Relaxed structures from a DFT study of an Al vacancy near the interface of Si3N4 on the polar faces of Al0.25Ga0.75N

They can include metastable forms and reference structures, such as a clean host or a free molecule. Learned potentials proposed many of the starting structures, and made any amorphous part.

A periodic cell (Al19Ga55H21N146Si50, charge -3), relaxed in HSE06:
291
Lattice="11.4786 0 0 -0.4415 11.4701 0 -0.3003 -0.2072 23.7841" pbc="T T T"
N 10.477 1.267 0.194
Si 0.817 1.854 0.354
N 0.054 6.629 0.53
N 9.227 4.421 0.617
N 7.073 2.01 0.811
N 6.086 5.063 0.756
N 10.645 9.701 0.821
N 4.345 11.096 0.787
N 3.895 2.702 0.864
N 8.359 7.399 0.911
N 5.312 8.085 0.929
N 2.167 8.941 0.855
N 1.657 0.492 0.994
N 3.145 5.829 1.037
N 7.618 10.517 1
Ga 8.855 2.558 1.131
N 0.849 3.365 1.139
Ga 11.082 4.757 1.246
Ga 1.798 7.059 1.338
Ga 10.205 7.85 1.32
Al 9.434 11.082 1.284
Ga 6.616 0.305 1.4
Ga 5.745 3.215 1.376
Ga 2.579 4.092 1.443
Ga 7.888 5.585 1.387
Al 0.886 10.24 1.443
Ga 3.424 0.921 1.498
Al 4.809 6.306 1.477
Ga 7.081 8.705 1.492
Ga 3.951 9.345 1.507
N 8.87 2.525 3.204
N 9.316 10.973 3.214
N 11.018 4.874 3.252
N 7.88 5.563 3.333
N 10.159 7.875 3.291
N 0.938 10.099 3.336
N 6.595 0.218 3.359
N 3.561 0.957 3.418
N 5.728 3.336 3.35
N 2.672 4.085 3.431
N 4.898 6.363 3.392
N 1.78 7.138 3.368
N 7.016 8.654 3.419
N 3.957 9.338 3.434
N 0.449 1.728 3.638
Ga 10.182 1.274 3.94
Ga 7.083 2.037 3.88
Ga 0.863 3.517 3.853
Ga 9.288 4.301 3.889
Al 3.097 5.85 3.887
Ga 8.387 7.359 3.936
Ga 10.613 9.677 3.916
Ga 7.543 10.466 3.936
Ga 1.745 0.466 3.968
Ga 3.96 2.78 3.984
Al 6.152 5.071 3.953
Ga 0.013 6.601 3.952
Al 5.29 8.107 4
Al 2.193 8.863 3.993
Ga 4.42 11.156 4.036
N 3.056 5.868 5.843
N 10.103 1.231 5.936
N 7.035 1.972 5.882
N 3.95 2.758 5.939
N 0.834 3.598 5.927
N 9.298 4.313 5.876
N 6.158 5.055 5.85
N 0.011 6.578 5.93
N 8.38 7.374 5.892
N 5.251 8.147 5.888
N 2.217 8.858 5.903
N 10.588 9.668 5.882
N 7.479 10.464 5.906
N 1.785 0.435 5.964
N 4.435 11.136 5.993
Ga 0.437 1.764 6.438
Al 6.609 0.227 6.512
Ga 8.802 2.518 6.5
Ga 5.719 3.268 6.511
Ga 2.61 4.069 6.489
Al 11.033 4.814 6.495
Ga 7.928 5.567 6.467
Ga 4.822 6.333 6.491
Al 1.765 7.099 6.47
Ga 10.16 7.885 6.505
Ga 7.03 8.659 6.485
Al 3.945 9.374 6.511
Ga 9.259 10.929 6.542
Ga 3.519 0.973 6.573
Ga 0.884 10.145 6.558
N 6.579 0.224 8.429
N 11.017 4.805 8.41
N 7.86 5.564 8.418
N 1.759 7.1 8.374
N 6.98 8.635 8.441
N 3.959 9.334 8.41
N 3.473 1.009 8.542
N 0.453 1.708 8.496
N 8.784 2.517 8.457
N 5.671 3.293 8.484
N 2.654 4.017 8.476
N 4.864 6.324 8.466
N 10.136 7.918 8.463
N 0.878 10.184 8.536
N 9.245 10.913 8.504
Ga 9.231 4.322 9.012
Al 6.141 5.041 9.034
Ga -0.009 6.608 9.009
Ga 8.347 7.366 9
Al 5.257 8.094 9.016
Al 1.746 0.465 9.134
Ga 10.132 1.248 9.072
Ga 7.013 2.007 9.082
Al 3.934 2.771 9.093
Ga 0.875 3.516 9.084
Ga 3.054 5.818 9.074
Ga 2.188 8.857 9.102
Ga 7.461 10.415 9.08
Ga 4.351 11.139 9.056
Ga 10.59 9.694 9.187
N 9.215 4.318 10.941
N 6.15 5.004 10.936
N -0.002 6.645 10.94
N 8.363 7.385 10.915
N 5.231 8.084 10.909
N 10.087 1.297 11.032
N 3.926 2.773 10.999
N 2.983 5.846 11.031
N 7.444 10.413 11.049
N 4.288 11.044 11
N 1.706 0.452 11.069
N 7.053 1.982 11.06
N 0.84 3.501 11.104
N 2.198 8.805 11.074
N 10.574 9.754 11.214
Ga 10.989 4.864 11.511
Ga 6.479 0.171 11.599
Al 0.374 1.712 11.615
Al 8.806 2.58 11.556
Ga 5.688 3.233 11.63
Ga 7.883 5.622 11.57
Ga 4.801 6.269 11.552
Ga 10.115 7.899 11.605
Ga 7 8.594 11.56
Al 3.944 9.262 11.596
Ga 3.49 0.968 11.686
Al 1.682 7.072 11.671
Ga 9.147 11.034 11.742
Ga 2.615 4.06 11.773
Ga 0.962 10.122 11.856
H 0.26 1.512 13.194
H 3.693 1.117 13.269
N 6.083 0.029 13.429
N 8.941 2.941 13.363
N 10.799 5.188 13.441
N 6.975 8.261 13.443
N 8.081 5.759 13.487
N 5.009 6.093 13.453
N 1.381 7.151 13.54
N 9.985 7.8 13.496
N 4.054 8.68 13.543
N 5.561 3.141 13.738
N 2.933 4.282 13.656
N 9.006 0.002 13.797
N 1.574 9.825 13.803
H -0.022 4.521 13.874
Si 9.157 4.556 13.918
H 4.258 9.608 13.944
H 6.527 3.397 13.964
Si 8.389 7.4 14.012
Si 5.481 7.606 14.039
Si -0.222 6.825 14.122
Si 4.529 4.651 14.225
H 0.444 2.641 14.3
Si 2.375 8.338 14.312
H 9.306 10.983 14.351
Si 5.598 1.355 14.473
Si 6.943 11.2 14.495
Si 8.833 1.726 14.551
N 0.541 3.384 14.999
N 7.258 1.398 15.142
Si 2.156 3.907 15.128
Si 0.891 10.586 15.104
N 1.518 0.788 15.363
N 10.664 10.635 15.503
N 9.197 4.298 15.581
N 10.104 1.822 15.722
N 3.345 2.738 15.698
N 5.669 7.661 15.743
N 8.442 7.84 15.715
N 4.64 0.48 15.774
N 6.571 10.189 15.79
N -0.413 6.758 15.864
Si 10.604 3.437 16.028
N 4.658 4.835 15.954
N 2.787 8.034 15.991
Si -0.108 0.79 16.111
Si 2.996 1.184 16.152
H 9.022 5.075 16.204
N 1.912 5.249 16.252
Si 7.014 8.595 16.292
Si 4.347 7.922 16.741
N 1.258 9.996 16.734
Si 9.784 7.552 16.76
Si 5.244 10.873 16.8
Si 4.491 3.346 16.852
H 6.426 2.11 16.994
Si 0.457 5.722 17.032
Si 3.394 5.391 17.08
Si -0.394 10.185 17.135
N 4.206 9.57 17.356
N 11.047 4.172 17.474
Si 2.478 9.144 17.463
N 5.651 2.386 17.594
H 6.812 6.031 17.652
N -0.161 0.31 17.821
N 2.517 1.368 17.784
N 10.262 8.905 17.765
N 9.392 6.393 17.945
N 4.033 6.703 17.942
N 7.037 8.784 17.994
N 6.748 0.134 18.059
N 3.432 3.987 18.061
H 1.968 0.627 18.19
N 0.575 6.732 18.439
Si 7.905 5.97 18.64
Si 7.306 10.384 18.74
N 9.597 2.189 18.876
Si 2.663 2.703 18.85
Si 10.001 3.867 18.917
Si 5.755 1.319 19.062
Si 10.347 0.689 19.235
H 8.634 2.17 19.195
N 8.305 4.424 19.227
N 2.069 8.84 19.182
Si 10.56 6.474 19.263
N 8.937 10.682 19.299
Si 6.465 8.118 19.549
Si 10.049 9.285 19.468
Si 4.219 6.273 19.693
N 4.924 -0.15 19.832
N 3.961 2.171 19.846
Si 1.573 7.236 19.817
N 10.913 4.922 19.925
N 1.42 2.992 20.021
N 5.346 4.89 20.025
N 2.57 5.889 20.144
N 7.452 6.85 20.059
N 9.835 7.763 20.144
N 4.86 7.919 20.104
N 6.605 9.729 20.168
N 6.393 2.492 20.279
N 2.089 0.319 20.392
Si 7.054 4.09 20.355
N -0.089 9.906 20.394
Si 1.66 10.056 20.427
Si 4.865 3.344 20.639
Si 3.733 0.665 20.675
Si 1.04 4.577 20.673
Si 4.723 9.684 20.662
N 10.928 0.944 20.946
H -0.451 10.734 20.888
Si 1.066 1.584 21.066
Si 8.655 7.313 21.315
H 0.059 8.197 21.315
N 0.626 7.359 21.364
N 3.074 9.861 21.544
Si 7.191 9.998 21.782
N 8.292 0.148 22.009
N 9.266 2.908 21.994
N 7.126 4.566 22.048
H 7.476 0.764 22.056
Si 9.632 1.319 22.198
N 9.492 5.993 22.182
N 8.125 8.657 22.185
N 4.103 0.925 22.328
N 4.362 3.615 22.257
N 0.763 4.782 22.274
N 5.469 10.048 22.267
Si -0.171 6.123 22.479
H 5.035 6.17 22.463
Si 8.791 4.368 22.598
N 1.584 1.978 22.654
Si 5.565 4.828 22.784
Si 4.032 10.8 22.813
Si 3.345 2.338 22.947
H 1.934 8.731 23.619
H 10.334 9.475 23.583
H 8.024 7.36 23.682
H 5.018 7.925 23.693
H 7.26 10.336 23.779

A periodic cell (Al39Ga110H42N292Si100, charge +3), relaxed in HSE06:
583
Lattice="11.0371 11.4701 0 -11.9201 11.4701 0 -0.3003 -0.2072 23.7841" pbc="T T T"
H 7.564 10.243 0.025
H -4.229 10.361 0.015
N 0.026 6.683 0.512
N -1.735 12.692 0.468
N -0.399 18.099 0.537
N -2.326 4.464 0.659
N -2.754 15.894 0.674
N 0.722 3.637 0.806
N 2.122 8.926 0.83
N -0.928 9.715 0.816
N -7.283 11.113 0.773
N 4.333 11.092 0.759
N -4.956 13.47 0.796
N 6.526 13.467 0.78
N -8.138 14.186 0.822
N 3.371 14.196 0.82
N 0.306 14.998 0.827
N -5.846 16.505 0.761
N 5.634 16.516 0.757
N 1.661 20.398 0.823
N -1.386 21.113 0.833
N -3.188 7.432 0.898
N -6.256 8.07 0.912
N 5.239 8.059 0.9
N 1.196 11.899 0.943
N 2.655 17.285 0.948
N -3.631 18.843 0.919
N 3.097 5.831 0.961
N 7.536 10.439 1.018
N -4.04 10.456 1.001
Ga -3.19 13.974 1.234
Ga -1.341 7.893 1.313
Al -2.244 10.992 1.31
N -10.555 11.979 1.319
Al -0.041 13.154 1.348
Ga -1.789 19.238 1.345
Ga 2.501 4.123 1.396
Ga -0.511 4.911 1.363
Ga -3.674 5.667 1.42
Al 4.755 6.278 1.448
Ga 1.78 7.075 1.35
Al 0.831 10.206 1.413
Ga 6.107 11.738 1.408
Ga -5.405 11.774 1.427
Ga 2.919 12.367 1.426
Ga 8.045 14.275 1.392
Ga -6.253 14.682 1.394
Ga 5.179 14.688 1.388
Ga -0.976 16.321 1.397
Ga -4.104 17.03 1.447
Ga 1.34 18.507 1.378
Ga 6.961 8.617 1.548
Ga -4.509 8.671 1.544
Ga -7.589 9.347 1.504
Ga 3.892 9.346 1.483
Ga -8.559 12.453 1.53
Ga 2.119 15.574 1.453
Al 4.308 17.76 1.453
Al 0.331 21.522 1.46
Al 9.25 10.696 1.616
N 0.336 0.89 1.957
N 0.401 1.516 3.155
N -2.257 10.94 3.227
N -3.137 13.986 3.243
N -2.683 2.523 3.268
N -0.523 4.837 3.292
N -3.653 5.551 3.342
N -1.381 7.841 3.276
N 0.858 10.079 3.318
N -0.087 13.226 3.264
N 5.221 14.787 3.344
N -0.961 16.309 3.306
N -1.817 19.302 3.3
N 0.44 21.512 3.339
N 2.582 4.044 3.366
N 4.825 6.329 3.367
N 1.726 7.115 3.354
N -4.535 8.62 3.447
N 6.939 8.604 3.45
N -7.581 9.318 3.423
N 3.896 9.323 3.408
N 9.211 10.875 3.404
N -5.394 11.678 3.367
N 6.095 11.666 3.356
N -8.41 12.411 3.429
N 3.054 12.426 3.37
N -6.27 14.791 3.353
N 2.131 15.524 3.396
N -4.099 17.015 3.366
N 4.383 17.798 3.368
N 1.29 18.571 3.367
Ga 0.836 3.605 3.924
Al 3.04 5.837 3.896
Ga -0.934 9.653 3.925
Ga 1.241 11.917 3.913
Ga -1.825 12.713 3.938
Ga -4.922 13.488 3.933
Al 2.603 17.286 3.928
Ga -2.272 4.326 3.976
Ga -0.035 6.626 3.985
Ga -3.148 7.356 3.974
Al -6.255 8.072 4.02
Al 5.199 8.071 4.018
Al 2.132 8.857 3.989
Ga -4.017 10.44 3.973
Ga 7.389 10.399 4.045
Ga 4.331 11.14 4.031
Ga 9.616 12.689 3.968
Ga 6.515 13.466 3.962
Ga -8.01 14.245 4.011
Ga 3.45 14.222 3.99
Ga 0.36 14.981 3.968
Ga -2.722 15.748 3.955
Al -5.837 16.526 3.978
Al 5.646 16.527 3.971
Ga -0.472 18.05 4.007
Ga -3.601 18.797 3.994
Al 1.726 20.28 4.023
Ga -1.342 21.053 4.033
Ga -7.093 11.121 4.063
Ga -10.11 11.806 4.066
N 2.991 5.829 5.828
N 2.559 17.306 5.846
N -1.373 1.225 5.885
N 0.765 3.509 5.86
N -2.232 4.296 5.901
N -0.033 6.547 5.928
N -3.143 7.356 5.904
N -6.284 8.123 5.893
N 5.188 8.122 5.891
N -9.31 8.841 5.911
N 2.162 8.846 5.888
N -0.944 9.644 5.873
N -4.056 10.452 5.919
N 1.252 11.926 5.883
N -1.824 12.693 5.887
N -4.936 13.424 5.899
N 6.545 13.417 5.906
N -8.029 14.212 5.936
N 3.455 14.215 5.924
N 0.334 15.008 5.916
N -2.67 15.765 5.899
N -5.817 16.507 5.857
N 5.668 16.506 5.85
N -0.472 18.019 5.947
N -3.587 18.826 5.92
N -1.368 21.102 5.938
N 7.41 10.443 5.963
N -7.107 11.121 5.998
N 4.368 11.125 5.977
N -10.219 11.907 5.952
Ga -2.723 2.499 6.526
Ga 2.569 4.047 6.521
Al -0.496 4.795 6.514
Ga -3.612 5.563 6.506
Ga -6.703 6.314 6.521
Ga 4.765 6.311 6.517
Al 1.721 7.089 6.484
Ga -1.365 7.87 6.534
Ga -4.499 8.642 6.51
Ga 6.963 8.622 6.534
Al -7.574 9.352 6.544
Al 3.888 9.359 6.525
Ga 0.83 10.141 6.547
Ga -2.264 10.912 6.545
Al -5.362 11.68 6.546
Ga -3.157 13.961 6.518
Ga -6.247 14.726 6.544
Ga 5.219 14.73 6.542
Ga 2.125 15.513 6.528
Al -0.938 16.257 6.531
Ga -4.05 17.016 6.506
Al 1.284 18.546 6.508
Ga 0.384 1.732 6.584
Ga -10.634 10.109 6.618
Ga 9.207 10.903 6.566
Al 6.091 11.676 6.56
Ga -8.439 12.434 6.607
Ga 3.006 12.429 6.566
Ga -0.058 13.2 6.559
Ga -1.812 19.313 6.568
N -0.48 4.776 8.402
N -3.65 5.548 8.431
N 1.725 7.087 8.371
N -4.529 8.62 8.448
N -7.553 9.321 8.423
N 3.919 9.322 8.41
N -5.382 11.68 8.442
N 6.09 11.681 8.447
N -0.929 16.252 8.42
N -4.095 17.015 8.434
N 1.285 18.556 8.387
N 0.418 1.692 8.53
N -2.721 2.494 8.453
N 2.604 3.997 8.472
N -6.649 6.308 8.473
N 4.821 6.307 8.47
N -1.371 7.901 8.469
N 6.942 8.614 8.462
N 0.845 10.184 8.515
N -2.265 10.907 8.492
N 9.212 10.909 8.501
N -8.493 12.464 8.546
N 2.98 12.465 8.521
N -0.025 13.163 8.523
N -3.164 13.965 8.454
N -6.292 14.747 8.493
N 5.19 14.749 8.489
N 2.17 15.47 8.48
N -1.816 19.368 8.493
N -10.627 10.179 8.556
Ga -2.276 4.308 9.027
Ga -0.037 6.595 9.024
Ga -3.161 7.356 9.022
Al -6.249 8.081 9.037
Al 5.214 8.081 9.035
Ga -2.722 15.771 9.034
Ga -0.478 18.058 9.04
Ga -3.611 18.816 9.033
Ga -1.394 1.229 9.122
Ga 0.843 3.512 9.143
Al -5.371 5.027 9.057
Ga 3.016 5.809 9.091
Ga -9.313 8.838 9.131
Ga 2.15 8.85 9.11
Ga -4.047 10.402 9.092
Ga 7.42 10.4 9.094
Ga -7.16 11.122 9.084
Ga 4.3 11.125 9.071
Ga -1.832 12.698 9.112
Ga -4.938 13.464 9.101
Ga 6.534 13.464 9.1
Al -8.022 14.227 9.116
Al 3.454 14.221 9.107
Ga 0.401 14.976 9.135
Al -5.816 16.497 9.056
Ga 2.584 17.273 9.097
Ga -0.918 9.687 9.194
Al -10.199 11.918 9.192
Al 1.273 11.917 9.169
Ga -1.365 21.152 9.213
N -2.281 4.31 10.944
N -5.348 4.994 10.945
N -0.018 6.632 10.947
N -3.132 7.376 10.927
N -6.261 8.078 10.92
N 5.206 8.079 10.917
N -5.794 16.465 10.944
N -3.58 18.843 10.933
N 2.961 5.833 11.034
N -4.045 10.405 11.05
N 7.426 10.404 11.047
N -7.213 11.04 11.016
N 4.258 11.04 11.005
N -8.021 14.233 11.01
N 3.461 14.228 11.002
N -2.726 15.777 10.953
N 2.528 17.303 11.038
N -0.458 18.102 10.956
N -1.413 1.29 11.055
N 0.818 3.491 11.128
N -9.293 8.792 11.083
N 2.174 8.797 11.075
N -10.236 11.921 11.106
N 1.245 11.916 11.09
N -1.852 12.759 11.051
N -4.883 13.446 11.065
N 6.593 13.445 11.06
N 0.379 14.96 11.126
N -0.922 9.746 11.209
N -1.365 21.218 11.216
Ga -0.512 4.86 11.528
Ga -0.953 16.325 11.531
Al -2.698 2.578 11.569
Ga -3.617 5.616 11.582
Ga -6.692 6.266 11.561
Ga 4.779 6.265 11.554
Ga -1.377 7.894 11.609
Ga -4.49 8.591 11.571
Ga 6.977 8.588 11.566
Al -7.545 9.255 11.612
Al 3.921 9.258 11.604
Ga -5.45 11.632 11.597
Ga 6.017 11.63 11.588
Al -0.089 13.173 11.649
Al -3.132 14.043 11.58
Ga -6.25 14.696 11.634
Ga 5.225 14.695 11.632
Ga -4.062 17.08 11.586
Ga -1.823 19.359 11.607
Al 0.348 1.707 11.656
Al 1.668 7.064 11.678
Ga -8.441 12.433 11.718
Ga 3.031 12.432 11.706
Al 1.23 18.528 11.68
Ga 2.602 4.054 11.789
Ga -2.345 11.023 11.759
Ga 9.123 11.02 11.757
Ga 2.162 15.52 11.783
Ga -10.53 10.104 11.86
Ga 0.941 10.111 11.867
H 0.208 1.537 13.237
H -0.205 12.977 13.228
H -8.199 12.595 13.296
H 3.277 12.599 13.291
N -2.556 2.952 13.37
N 5.002 6.1 13.447
N -5.816 11.49 13.427
N 5.635 11.483 13.417
N -2.974 14.412 13.384
N -0.68 5.184 13.457
N -3.399 5.769 13.494
N -6.46 6.098 13.454
N -1.481 7.802 13.504
N -4.492 8.275 13.458
N 6.972 8.272 13.451
N -1.126 16.662 13.454
N -3.848 17.23 13.497
N 0.949 18.616 13.55
N -1.933 19.274 13.495
N 1.391 7.145 13.554
N -7.408 8.673 13.556
N 4.049 8.683 13.554
N 2.935 4.28 13.668
N -6.348 14.611 13.733
N 5.121 14.607 13.727
N 2.503 15.753 13.657
N -9.862 9.82 13.782
N 1.567 9.826 13.815
N -2.891 11.472 13.807
N 8.56 11.473 13.785
H -0.016 4.524 13.878
Si -2.332 4.563 13.926
H -7.209 9.606 13.948
H 4.257 9.617 13.941
H -5.379 14.875 13.946
H 6.091 14.857 13.945
Si -2.77 16.03 13.932
H -0.463 15.997 13.879
Si -3.079 7.407 14.011
Si -5.98 7.605 14.044
Si 5.48 7.609 14.036
Si -3.531 18.872 13.999
Si -0.213 6.824 14.12
Si -0.659 18.301 14.11
Si -7.377 16.124 14.212
Si 4.104 16.122 14.211
H 0.438 2.685 14.302
Si 2.378 8.343 14.315
H 9.306 10.984 14.328
H 0.007 14.12 14.314
Si 1.954 19.8 14.303
H -2.153 10.98 14.36
Si 5.147 12.82 14.438
Si -4.513 11.191 14.489
Si 6.939 11.191 14.474
Si -6.293 12.826 14.45
Si 8.373 13.194 14.536
Si -3.071 13.195 14.567
N 0.111 14.862 15.016
N 0.554 3.378 15.051
Si 2.178 3.904 15.142
Si -10.526 10.611 15.061
Si 0.896 10.605 15.108
N 6.804 12.858 15.132
Si 1.728 15.383 15.122
N -4.648 12.858 15.151
N -10.341 12.286 15.31
N 1.082 12.277 15.376
N -1.205 22.137 15.427
N -0.806 10.653 15.535
N -2.285 4.318 15.596
N -2.72 15.786 15.6
N -1.397 1.832 15.723
N 5.681 7.658 15.747
N -3.011 7.849 15.723
N -8.529 14.234 15.715
N 2.922 14.222 15.705
N -3.463 19.325 15.703
N -5.786 7.655 15.758
N -4.881 10.182 15.791
N 6.584 10.187 15.782
N -7.242 11.956 15.767
N 4.209 11.953 15.764
N -1.819 13.311 15.773
N -0.393 6.757 15.878
N -7.216 16.332 15.94
N 4.254 16.317 15.943
N -0.833 18.256 15.861
Si -0.06 0.838 15.986
Si -0.892 3.444 16.027
N 2.804 8.043 16.011
N -8.67 8.055 16.002
Si -1.305 14.934 16.03
Si -0.537 12.282 16.134
Si -8.866 12.666 16.123
Si 2.576 12.66 16.138
H -2.452 5.112 16.196
H -2.892 16.576 16.204
N 1.936 5.231 16.294
Si -4.441 8.592 16.292
Si 7.028 8.592 16.269
N 1.5 16.733 16.251
Si -7.103 7.942 16.743
Si 4.372 7.943 16.743
N 1.283 10.027 16.748
N -10.186 10.055 16.721
Si -2.118 19.055 16.727
Si -1.667 7.582 16.752
Si -6.198 10.876 16.772
Si 5.26 10.88 16.76
Si -7.353 14.839 16.835
Si 4.084 14.829 16.833
H -5.483 13.531 16.912
H 5.964 13.54 16.911
Si 0.48 5.734 17.025
Si 2.993 16.878 17.049
Si 0.045 17.227 17
Si 3.45 5.413 17.059
Si -0.812 21.693 17.052
Si -0.366 10.203 17.151
Si -8.969 9.177 17.421
Si 2.509 9.17 17.442
N -7.236 9.591 17.369
N 4.24 9.589 17.372
N -0.466 4.132 17.513
N -0.859 15.698 17.472
N -6.199 13.848 17.572
N 5.245 13.852 17.569
N -0.15 0.381 17.71
H -4.663 6.054 17.683
H -5.124 17.558 17.736
N -1.611 20.418 17.733
N -1.169 8.912 17.796
N 2.141 12.838 17.784
N -9.318 12.853 17.763
N -0.589 11.788 17.862
N -2.524 17.929 17.944
N 3.609 18.186 17.949
N -2.064 6.43 17.954
N 4.06 6.724 17.958
N -4.396 8.772 18.012
N 7.083 8.782 17.985
N -5.062 11.599 18.03
N 6.398 11.619 18.012
N 3.547 4.032 18.066
N 3.052 15.492 18.059
H -9.809 12.093 18.203
H 1.57 12.107 18.18
N 0.157 18.233 18.433
N 0.605 6.734 18.451
H -3.151 13.625 18.464
Si -3.546 6.018 18.639
Si -4.108 10.367 18.736
Si 7.369 10.38 18.674
Si -3.987 17.498 18.67
Si -9.205 14.228 18.768
Si 2.226 14.215 18.784
Si -1.86 15.376 18.909
Si -1.453 3.941 18.956
Si -5.988 12.77 19.002
Si 5.444 12.777 18.99
H 8.124 13.635 18.979
N -2.277 13.694 18.978
Si -1.045 0.634 19.109
N -3.144 4.441 19.203
Si -0.908 6.538 19.244
N -9.362 8.856 19.162
N 2.108 8.856 19.186
N -3.56 15.934 19.214
Si -1.352 17.994 19.219
N 9 10.685 19.281
Si -1.561 12.168 19.271
N -1.974 2.163 19.378
N -2.5 10.68 19.36
Si -1.786 20.777 19.434
Si -1.365 9.314 19.491
Si -4.983 8.133 19.569
Si 6.511 8.159 19.554
Si 4.285 6.309 19.674
Si 3.812 17.774 19.663
N 1.36 3.082 19.806
Si 1.611 7.279 19.787
N -6.905 11.414 19.816
N 4.541 11.429 19.797
N 0.864 14.517 19.826
Si 1.157 18.753 19.773
N -0.55 4.998 19.949
N -0.989 16.467 19.937
N -8.082 13.775 19.966
N 3.378 13.771 19.96
N 4.958 16.398 20.031
N 2.578 5.885 20.133
N -3.988 6.861 20.1
N -6.59 7.939 20.123
N 4.911 7.966 20.117
N 6.663 9.798 20.134
N -6.487 16.405 20.051
N 2.113 17.35 20.124
N -4.408 18.385 20.12
N -1.592 7.794 20.178
N -4.839 9.758 20.18
N -5.514 13.977 20.228
N 5.958 13.989 20.216
N -2.005 19.276 20.151
Si -4.433 4.125 20.283
N -9.733 11.8 20.311
Si -4.81 15.546 20.299
Si -9.741 10.077 20.387
Si 1.726 10.075 20.424
N 1.696 11.8 20.363
N -0.451 21.39 20.385
Si 1.152 4.686 20.466
N -0.019 9.895 20.453
Si 0.686 16.145 20.463
Si 4.806 9.781 20.634
Si -8.112 12.216 20.635
Si 3.328 12.214 20.645
Si 4.435 14.849 20.61
Si -7.018 14.857 20.61
N -0.377 0.968 20.737
Si -6.689 9.749 20.654
Si 1.206 1.634 20.827
Si 0.681 13.082 20.898
H -0.819 22.182 20.917
H -0.378 10.707 20.969
N -0.938 12.423 20.995
Si -1.834 1.644 21.341
Si -2.796 7.388 21.321
Si -3.21 18.919 21.314
H -0.298 19.712 21.341
N 0.694 7.358 21.391
H 0.152 8.222 21.352
N 0.257 18.861 21.403
N -8.345 9.894 21.514
N 3.173 9.916 21.514
Si 7.295 10.192 21.699
Si -4.221 10.1 21.776
N 8.005 11.922 21.853
N -4.174 4.367 22.025
N -3.553 11.755 22.019
N -4.579 15.82 22.04
N 0.76 4.803 22.163
N -1.946 6.038 22.206
N -3.297 8.743 22.19
N 8.262 8.866 22.157
N 5.584 10.236 22.23
N 0.329 16.317 22.18
N -2.382 17.551 22.223
N -1.451 3.035 22.295
N -5.959 10.157 22.274
H -4.365 12.312 22.305
N -7.857 12.419 22.322
N 3.627 12.438 22.324
H 7.239 12.45 22.284
N -7.426 15.12 22.269
N 4.04 15.135 22.262
N 1.646 2.247 22.388
H -6.066 6.175 22.397
H 5.443 6.158 22.404
Si -2.118 12.742 22.366
N 1.214 13.781 22.39
N -1.822 14.529 22.377
Si -0.164 6.23 22.483
Si -0.61 17.727 22.478
Si -2.566 4.442 22.656
Si -2.969 15.905 22.684
Si -7.45 10.837 22.794
Si 4.081 10.863 22.788
Si -6.171 16.235 22.784
Si 5.278 16.254 22.781
Si 0.363 3.321 22.921
Si -8.514 13.883 22.876
Si 2.956 13.897 22.881
Si -0.084 14.835 22.885
H 1.889 8.708 23.594
H -1.267 9.488 23.578
H 1.437 20.15 23.587
H -1.863 20.904 23.604
H -3.543 7.418 23.674
H -6.523 7.915 23.676
H 4.968 7.89 23.664
H -3.975 18.761 23.691
